DFT results

[r²SCAN] (100) SrRhPdP2 surface [I-4m2], film thickness 4.1 Å: mean nearest-neighbor separation = 2.451 Å, slab thickness d between the centres of the outermost atoms = 2.475 Å, shortest interatomic distance = 2.303 Å
[r2SCAN+D3(BJ)] Sn2PtS5Se [Cm], freestanding sheet, layer number N = 1: mean nearest-neighbor separation = 2.473 Å, thickness between the outermost atoms = 2.984 Å, unit-cell edge length a = 3.647 Å, b lattice parameter = 18.84 Å
[HSE] (110) CsIF surface [I4/mmm], film thickness 9.3 Å: mean nearest-neighbor separation = 2.721 Å, slab thickness d between the centres of the outermost atoms = 6.729 Å, shortest interatomic distance = 2.610 Å
[GGA-PBEsol] (001) CoSe2 surface [Fd-3m], film thickness 9.6 Å: mean nearest-neighbor separation = 2.277 Å, slab thickness d between the centres of the outermost atoms = 7.197 Å, shortest interatomic distance = 2.194 Å
[r²SCAN] (11-20) Ta2CN surface [P-6m2], film thickness 4.5 Å: mean nearest-neighbor separation = 2.100 Å, slab thickness d between the centres of the outermost atoms = 2.767 Å, shortest interatomic distance = 2.039 Å
[r²SCAN] (110) BaYAg2 surface [P4/mmm], film thickness 10.6 Å: mean nearest-neighbor separation = 3.096 Å, slab thickness d between the centres of the outermost atoms = 9.023 Å, shortest interatomic distance = 2.916 Å
[r²SCAN] (10-10) Sc6IrSb2 surface [P-62m], film thickness 6.6 Å: mean nearest-neighbor separation = 2.772 Å, slab thickness d between the centres of the outermost atoms = 4.692 Å, shortest interatomic distance = 2.640 Å
[r²SCAN] (10-10) Ti2Al surface [P63/mmc], film thickness 3.9 Å: mean nearest-neighbor separation = 2.640 Å, slab thickness d between the centres of the outermost atoms = 2.633 Å, shortest interatomic distance = 2.579 Å
[r²SCAN] TaRu [Cmmm], (110) surface, 9.0 Å film: mean nearest-neighbor separation = 2.639 Å, slab thickness d between the centres of the outermost atoms = 6.819 Å, shortest interatomic distance = 2.535 Å
[r²SCAN] LaNiCuAl2 [P4/nmm], (100) surface, 6.3 Å film: mean nearest-neighbor separation = 2.540 Å, slab thickness d between the centres of the outermost atoms = 4.424 Å, shortest interatomic distance = 2.298 Å
[r²SCAN] (11-20) YScPd4Sn2 surface [R-3m], film thickness 9.3 Å: mean nearest-neighbor separation = 2.754 Å, slab thickness d between the centres of the outermost atoms = 7.474 Å, shortest interatomic distance = 2.671 Å
[r²SCAN] Ir8Rh [I4/mmm], (100) surface, 4.1 Å film: mean nearest-neighbor separation = 2.537 Å, slab thickness d between the centres of the outermost atoms = 2.494 Å, shortest interatomic distance = 2.472 Å
[r²SCAN] (010) Sr3Cd2P4 surface [C2/m], film thickness 6.4 Å: mean nearest-neighbor separation = 2.623 Å, slab thickness d between the centres of the outermost atoms = 5.006 Å
[GGA-PBEsol] Mg3Hf2TiN6, thin film exposing the (100) face, ~13 Å thick, indexed on the ordered crystal's axes, outermost Mg replaced by Ca: mean nearest-neighbor separation = 2.117 Å, thickness between the outermost atoms = 11.52 Å, nearest-neighbor distance between a substituted site and the rest of the film = 2.301 Å
[GGA-PBEsol] (100) IrIn2 surface [I4/mcm], film thickness 12.8 Å: mean nearest-neighbor separation = 2.708 Å, slab thickness d between the centres of the outermost atoms = 12.21 Å, shortest interatomic distance = 2.685 Å
[r²SCAN] (110) MgHfPt2Sb2 surface [I-42d], film thickness 11.1 Å: mean nearest-neighbor separation = 2.672 Å, slab thickness d between the centres of the outermost atoms = 9.410 Å, shortest interatomic distance = 2.559 Å